Calculated properties

## cubic SiC (3C, F-43m) with 6.25% of the carbon atoms replaced by germanium (3.0×10²¹ cm⁻³), neutral dopants in a periodic supercell, undoped r2SCAN lattice parameters, without SOC
TASK on r2SCAN geometries results
remark: not checked against measurements
number of free carriers per dopant in the host's bands: 0.00